{"compound": "(110) Zn2SO surface", "space_group": "P4/mmm, #123", "system": "7.1 Å film", "method": "DFT-PBEsol", "surface energy [J/m2]": 0.02}
{"compound": "W", "space_group": "Im-3m", "system": "(111) surface, 7.4 Å film", "experiment": "W (bcc, Im-3m): mean surface energy 2.8 J/m²", "method": "SevenNet-l3i5 (machine-learned potential)", "surface energy [J/m2]": 4.78}
{"compound": "(010) ordered NbAs0.5P0.5 surface", "space_group": "Imm2, #44", "system": "6.9 Å film", "method": "DFT-r2SCAN", "remark": "doubtful: it includes the strain energy of another functional's geometry", "surface energy [J/m2]": 2.52}
{"compound": "(100) ordered InP0.6Sb0.4 surface", "space_group": "Imm2, #44", "system": "8.6 Å film", "method": "PBEsol+D3(BJ)", "remark": "doubtful: it includes the strain energy of another functional's geometry", "surface energy [J/m2]": 0.79}
{"compound": "(0001) SnO2 surface", "space_group": "P3221, #154", "system": "10.4 Å film", "method": "MACE-MPA-0 (machine-learned potential)", "surface energy [J/m2]": 0.35}
{"compound": "Y2O2Se", "space_group": "P-3m1", "system": "(11-20) surface, 3.8 Å film", "method": "PET-OMAD-S (machine-learned potential)", "surface energy [J/m2]": 1.01}
{"compound": "Hg2ZnTe3", "space_group": "Imm2", "system": "(010) surface, 20.0 Å film", "method": "Stillinger-Weber (force field)", "surface energy [J/m2]": 0.44}
{"compound": "SnGe2N4", "space_group": "P21/m", "system": "(010) surface, 6.4 Å film", "method": "SCAN", "remark": "doubtful: it includes the strain energy of another functional's geometry", "surface energy [J/m2]": 1.89}
{"compound": "Nb2MoCN2", "space_group": "P-6m2", "system": "(11-20) surface, 8.9 Å film", "method": "DFT-r2SCAN", "remark": "doubtful: it includes the strain energy of another functional's geometry", "surface energy [J/m2]": 2.75}
{"compound": "CdHgSSe", "space_group": "R3m", "system": "(11-20) surface, 6.4 Å film", "method": "DFT-r2SCAN", "surface energy [J/m2]": 0.32}
{"compound": "ScVB2", "space_group": "P21/m", "system": "(010) surface, 7.6 Å film", "method": "DFT-PBE", "remark": "doubtful: it includes the strain energy of another functional's geometry", "surface energy [J/m2]": 2.58}
{"compound": "PbSnSb2", "space_group": "P-6m2", "system": "(11-20) surface, 5.1 Å film", "method": "MACE-MPA-0 (machine-learned potential)", "surface energy [J/m2]": 0.23}
{"compound": "(001) cubic ZrN surface", "system": "6.9 Å film", "method": "DFT-PBE", "surface energy [J/m2]": 1.38}
{"compound": "Fe4Co", "space_group": "I4/m", "system": "(110) surface, 13.3 Å film", "method": "PET-OMat-S (machine-learned potential)", "surface energy [J/m2]": 2.58}
{"compound": "ScInN2", "space_group": "P4/mmm", "system": "(110) surface, 9.1 Å film", "method": "revPBE", "remark": "doubtful: it includes the strain energy of another functional's geometry", "surface energy [J/m2]": 0.74}
{"compound": "(010) Mn2Fe3 surface", "space_group": "Fmmm, #69", "system": "3.9 Å film", "method": "MEAM (force field)", "surface energy [J/m2]": 2.00}
{"compound": "TaNb3N4", "space_group": "Imm2", "system": "(100) surface, 4.4 Å film", "method": "DFT-PBEsol", "surface energy [J/m2]": 2.84}
{"compound": "(11-20) ScInGaN3 surface", "space_group": "P3m1, #156", "system": "6.3 Å film", "method": "DFT-PBEsol", "surface energy [J/m2]": 1.87}
{"compound": "Ta2O5", "space_group": "Cmmm", "system": "(100) surface, 5.8 Å film", "method": "PW91", "remark": "doubtful: it includes the strain energy of another functional's geometry", "surface energy [J/m2]": 0.73}
{"compound": "(110) TiCu2Al surface", "space_group": "P4mm, #99", "system": "8.3 Å film", "method": "DFT-PBEsol", "remark": "doubtful: it includes the strain energy of another functional's geometry", "surface energy [J/m2]": 1.99}
{"compound": "(11-20) SiC surface", "space_group": "R-3m, #166", "system": "7.7 Å film", "experiment": "SiC (hexagonal, P63mc): mean surface energy 3 J/m²", "method": "DFT (LDA)", "remark": "doubtful: it includes the strain energy of another functional's geometry", "surface energy [J/m2]": 2.74}
{"compound": "(110) ordered Ba0.5Sr0.5Si2 surface", "space_group": "C2221, #20", "system": "20.0 Å film", "method": "DFT-r2SCAN", "surface energy [J/m2]": 0.89}
{"compound": "(0001) CoNi2 surface", "space_group": "P-3m1, #164", "system": "6.0 Å film", "method": "DFT-PBEsol", "surface energy [J/m2]": 2.19}
{"compound": "(110) TiMoRe2 surface", "space_group": "Fm-3m, #225", "system": "8.8 Å film", "method": "DFT-PBEsol", "remark": "doubtful: it includes the strain energy of another functional's geometry", "surface energy [J/m2]": 3.52}
{"compound": "(100) CuZnAl4 surface", "space_group": "I422, #97", "system": "12.4 Å film", "method": "PET-MAD-S 1.6 (machine-learned potential)", "surface energy [J/m2]": 1.20}
{"compound": "(11-20) LiOsO3 surface", "space_group": "R-3c, #167", "system": "5.1 Å film", "method": "r²SCAN+rVV10", "surface energy [J/m2]": 1.62}
{"compound": "marcasite-type RuTe2", "space_group": "Pnnm", "system": "(100) surface, 5.3 Å film", "method": "rev-vdW-DF2", "remark": "doubtful: it includes the strain energy of another functional's geometry", "surface energy [J/m2]": 1.62}
{"compound": "(11-20) NiAl surface", "space_group": "R-3m, #166", "system": "8.2 Å film", "method": "DFT (LDA)", "remark": "doubtful: it includes the strain energy of another functional's geometry", "surface energy [J/m2]": 2.04}
{"compound": "(001) δ′-Ti2N surface", "system": "13.2 Å film", "method": "DFT-PBEsol", "surface energy [J/m2]": 2.16}
{"compound": "(010) Sc2Nb2AuAg surface", "space_group": "Cm, #8", "system": "6.1 Å film", "method": "DFT-r2SCAN", "surface energy [J/m2]": 1.56}
{"compound": "PtPdSi2", "space_group": "Pmc21", "system": "(010) surface, 18.2 Å film", "method": "revPBE", "remark": "doubtful: it includes the strain energy of another functional's geometry", "surface energy [J/m2]": 1.83}
{"compound": "(010) HfSnO4 surface", "space_group": "Cmmm, #65", "system": "10.3 Å film", "method": "MACE-MPA-0 (machine-learned potential)", "surface energy [J/m2]": 1.13}